First-principles data

Cd6P3As in R-3m was studied in DFT-PBE (remark: doubtful), where its electronic density of states near the Fermi level (within about 0.2 eV) equals 0.128 states/eV per atom.
NiCoRuSi<sub>6</sub> in P3m1 (+6.75% shear strain between [0001] and [1-100]) was studied in revPBE, where its electronic density of states near the Fermi level (within about 0.2 eV) equals 0.362 states/eV per atom.
MoVN<sub>2</sub> in P-3m1 was studied in DFT (r2SCAN), where its electronic density of states near the Fermi level (within about 0.2 eV) equals 0.476 states/eV per atom and its Fermi velocity averaged over the Fermi surface equals 4.921 10⁵ m/s.
Within DFT-PBEsol, MoV<sub>4</sub>Ti in F-43m (+1.6% uniaxial strain along [001], other dimensions held) is found to have an electronic density of states near the Fermi level (within about 0.2 eV) of 1.367 states/eV per atom, an E<sub>strain</sub> of 2.517 meV per atom and a uniaxial normal stress (compression negative) of 3.810 GPa.
Within DFT (r2SCAN), Pd<sub>3</sub>IrGeSi<sub>3</sub> in Pm is found to have an electronic density of states near the Fermi level (within about 0.2 eV) of 0.215 states/eV per atom.
SnPtBi<sub>2</sub>O<sub>6</sub> in R-3 was studied in DFT (LDA), where its electronic density of states near the Fermi level (within about 0.2 eV) equals 0.279 states/eV per atom.
Within DFT-PBEsol, NbHfLaKO<sub>6</sub> in F-43m (at 2.5 GPa) is found to have an electronic density of states near the Fermi level (within about 0.2 eV) of 0.246 states/eV per atom.
Within DFT-PBE, PdAu in R-3m (+0.75% biaxial strain in the (0001) plane) is found to have an electronic density of states near the Fermi level (within about 0.2 eV) of 0.640 states/eV per atom and a Fermi velocity averaged over the Fermi surface of 5.104 10⁵ m/s.